An O atom (bonded to 1 In, 2 Ga and 1 Zn; 3.66 Å from the defect) at interstitial H (charge -1; as H on metal; nearest metals Zn at 1.6 Å, Zn at 2.0 Å, Zn at 2.6 Å, Ga at 3.1 Å and Ga at 3.2 Å) in amorphous InGaZnO4 of low density (5.53 g/cm³) was studied in LAK on r2SCAN geometries (remark: such values missed their lab check; a learned potential made the glass; usually not the lowest form at this charge; the sign means little, as η is near 1), where its NQCC C_Q for ¹⁷O equals -2.79 MHz.